First-principles data

Q: What does r2SCAN give for a random mixed crystal of HfxV1−xN (x = 0.75) (Fm-3m, no. 225)?
A: The V/N is 11 A^3/atom.

Task: estimate the r2SCAN+rVV10 result for the (112) surface plane of tetragonal ordered Sr0.8Ca0.2Te (I4/mmm, no. 139) (terminated by SrTe over SrTe and CaTe, from the bulk band edges).
Answer: IP 4.7 eV

Q: What does r2SCAN give for the (10-11) surface of DyOs2 (P63/mmc) (ending in half a plane of Os over DyOs)?
A: The γ_surf is 2.3 J/m².

Task: estimate the RPA+ on r2SCAN's orbitals result for carbon interstitial migration in TiO2 (rutile, +4 charge state) (remark: this method missed its lab check).
Answer: energy barrier to migration along [0 0 1] 0.88 eV

Task: estimate the r2SCAN result for the (10-10) surface of DyAgPb (P63mc) (ending in AgPb over 2 Dy).
Answer: surface relaxation Δz of the outer Ag atoms (relative to the slab center, outward positive) -0.02 angstrom and surface relaxation Δz of the outer Pb atoms (relative to the slab center, outward positive) 0.15 angstrom

Q: What does r2SCAN give for the (110) surface of CuBSeS (I212121) (ending in S over CuB, from the bulk band edges)?
A: The IP is 5.2 eV.

Task: estimate the r2SCAN with HSE06 band edges result for a lead-on-bismuth substitution in Aurivillius-phase SrBi2Nb2O9 (Cmc21, no. 36) (in the growth that favours it most) (remark: further charges may be stable).
Answer: formation energy (charge -1, Fermi level at VBM) 2.28 eV

Q: What does r2SCAN+rVV10 with HSE06 band edges give for a tellurium vacancy in orthorhombic Sc3GaTe6 (Cmc21, no. 36) (site 8b at 0.16 0.04 0.3, in the growth that favours it most) (remark: further charges may be stable)?
A: The formation energy (charge +2, Fermi level at VBM) is 0.25 eV, the formation energy (charge +1, Fermi level at VBM) is 1.20 eV and the formation energy (charge 0, Fermi level at VBM) is 2.23 eV.

Q: What does HSE06 give for NaBrF6 (C2/m)?
A: The calculated single-layer band gap is 5.27 eV.

Task: estimate the r2SCAN+rVV10 result for a random mixed crystal of PtxNi1−xTe2 (x = 0.75) (P-3m1, no. 164).
Answer: mean Pt–Te NN distance 2.69 angstrom and mean Ni–Te NN distance 2.61 angstrom

Q: What does r2SCAN give for the (100) surface plane of CsCl-type LaHg (terminated by a half-occupied layer of Hg over La)?
A: The γ_surf is 1.0 J/m².

Task: estimate the r2SCAN result for a random mixed crystal of MnxSc1−xCoSi (x = 0.75) (Pnma, no. 62).
Answer: ΔE_mix 31.3 meV per atom, regular-solution coefficient of the mixing energy 0.500 eV per shared site, crystal density 6.09 g cm⁻³ and excess volume relative to Vegard's law 0.6 %